{"compound": "gallium(III) arsenide", "system": "titanium at an interstitial site, charge +1, spin 3/2, about Td symmetry, nucleus: As with 4 Ga at 2.46 to 2.53 Å and 1 Ti at 2.85 Å, 2.85 Å from the atom with the most spin, mean of 6 alike", "method": "r²SCAN on HSE06 geometries", "remark": "the isotropic part lacks core polarization; in a test radical the isotropic part was over 25% off the all-electron value", "⁷⁵As isotropic hyperfine coupling constant a_iso [MHz]": 5.60, "⁷⁵As anisotropic HFCC (A∥ − A_iso)/2 [MHz]": 9.20}